Calculated properties

Compound & Case & Functional & Remark & net growth per cycle (GPC) of W at 400 °C [atoms/nm²] \\
\hline
thermal ALD of W on W(110) from WH2Cp2, then O2, then H2 & doses: 10 Pa for 2 s then 100 Pa for 10 s then 100 Pa for 10 s, with 5 s purges & a mean-field microkinetic model on RPBE//rev-vdW-DF2 (worse than guessing on published processes) & this model missed its lab check; the precursor already loosens a ligand as it lands; the model has no sink for the precursor's carbon, so any that stays limits growth; saturation is unsure, as dense layers rebuild the surface; self-limited growth & 1.4 \\